Calculated properties

With SevenNet-l3i5 (machine-learned potential), we obtain for ZnLa2TiO6 [R-3] a formation energy per atom of -2.97 eV atom⁻¹.

Calculations on Cs2SrPbCl6 [P4/mmm] with PET-OMAD-S (machine-learned potential) yield a formation energy per atom of -1.93 eV atom⁻¹.

With vdW-DF-cx, we obtain for LaBiAl2O6 [P42/mcm] a formation energy per atom of -3.03 eV atom⁻¹.

Calculations on CoRuPt2Ni4 [Pmmm] with GGA-PBEsol (remark: doubtful: it includes the strain energy of another functional's geometry) yield a formation energy per atom of 0.03 eV atom⁻¹.